N-vacancy defect near the interface between Al2O3 and Al0.25Ga0.75N(0001) (1.5 Å into Al0.25Ga0.75N from interface 1, Ga face (0001) of Al0.25Ga0.75N against Al2O3, site bonded to 1 Al + 3 Ga) was studied in HSE06 hybrid DFT (remark: one site in one model; a metastable level; this method missed its lab check), where its ε(0/-1) − E_VBM, Al0.25Ga0.75N equals 3.33 eV, its depth of the (0/-1) level below the Al0.25Ga0.75N conduction band minimum equals 0.39 eV, its defect level (0/-1) above E_V of a-Al2O3 equals 3.55 eV and its trap level (0/-1) below E_C of a-Al2O3 equals 1.89 eV.
H interstitial near Si3N4 on both polar faces of Al0.25Ga0.75N (inside the a-Si3N4 film, 5.4 Å from its boundary with nitrogen-face Al0.25Ga0.75N(000-1) (interface no. 2), bonding partners 1 N at net charge +1, 1 Si at net charge -1) was studied in HSE06 hybrid DFT (remark: one site in one model; a metastable level; includes a wider rearrangement of the stack; not converged with the cell's size; this method missed its lab check), where its ε(0/-1) − E_VBM, Al0.25Ga0.75N equals 2.18 eV, its depth of the (0/-1) level below the Al0.25Ga0.75N conduction band minimum equals 1.54 eV, its defect level (0/-1) above E_V of a-Si3N4 equals 1.48 eV and its trap level (0/-1) below E_C of a-Si3N4 equals 2.96 eV.
Within HISS, a N3≡Ga• dangling bond near the SiO2/Al0.25Ga0.75N polar-face interfaces (interface 1: metal-face Al0.25Ga0.75N(0001)/SiO2, 0.5 Å into Al0.25Ga0.75N) (remark: one site in one model; the same calculation in HSE06 failed its lab check on Si and SiC) is found to have an ε(+1/0) − E_VBM, Al0.25Ga0.75N of 3.62 eV and an ε(0/-1) − E_VBM, Al0.25Ga0.75N of 4.26 eV.